Computed values

formula, space group, system, functional, result
Br1 Cl1 H4 Hg2 N2, #25, -1.2% (001) biaxial strain, r²SCAN, harmonic mean of the directional hole effective masses 0.836 m0; E_strain 0.801 meV atom⁻¹; avg. in-plane stress (+ = tension) -0.560 GPa
Ba2La2Cu2Se3S3, Pm, -, r²SCAN, harmonic mean of the directional hole effective masses 1.497 m0